Simulation summary

* orthorhombic YScN$_{2}$ in Pmm2, orthorhombic, antimony substituting for nitrogen (site 6 of 8), site fraction 1/16: DFT (r2SCAN) substitution energy E$_{sub}$ 7.72 eV
* triclinic AuSbS$_{2}$ in P$\bar{1}$, triclinic, hafnium substituting for antimony, site fraction 1/8: DFT (PBEsol) substitution energy E$_{sub}$ -2.70 eV
* orthorhombic Ca$_{2}$Pt$_{3}$PdSi$_{4}$ in C222, orthorhombic, germanium substituting for silicon (site 2 of 3), site fraction 1/12: r2SCAN+SOC (remark: doubtful: it includes the strain energy of another functional's geometry) substitution energy E$_{sub}$ 0.48 eV
* tetragonal GaP in P4$_{2}$/mnm, tetragonal, arsenic substituting for phosphorus, site fraction 1/16: DFT (r2SCAN) substitution energy E$_{sub}$ 0.16 eV